HSE gives frohbergite (FeTe2) a calculated minimum direct band gap of 1.47 eV.

a photodiode's simulation (drift-diffusion, with HSE06's gap and AMSET on r²SCAN's bands) predicts that HgZnSe2 [Pna21] (wavelength: 670, thickness: 2500, diameter: 30, bias: 5, gap: HSE06, bands: semilocal) has a bandwidth (BW) as a photodiode of 17.75 GHz, a quantum efficiency under 670 nm illumination of 100 %, a η × f_3dB of 17.75 GHz and a saturation photocurrent per unit area of 1568.7 A/cm².

r²SCAN+U with independent particles and r²SCAN+U's gap, at long wavelengths gives 2H-CuFeO2 [P63/mmc] a zero-frequency birefringence at the independent-particle level of 0.131 and a static refractive index in the independent-particle approximation of 2.83.

r²SCAN+U gives Mg4VO5 [C2/m] a maximum local magnetic moment of 2.20 μB, a spontaneous magnetization of 0.00 T and a FM stabilisation energy against the most favourable competing order of -142 meV per magnetic atom.

r²SCAN+rVV10 gives the (001) facet of orthorhombic S4 Tl2 Zn3 [Ibam] (remark: may be polar) a surface formation energy of 0.85 J/m^2.

r²SCAN predicts that LiHoMgWN4 [Pna21] (remark: without LO-TO splitting) has a highest Γ-point phonon frequency of 904 cm-1.

r²SCAN predicts that orthorhombic Al1 Bi2 Ga2 In1 Sb2 [Fmm2] has a net magnetic moment μ of 0.00 μ_B/atom.

r²SCAN gives the (010) surface of MgGa2GeN4 [Pmn21] a surface formation energy of 1.82 J/m^2.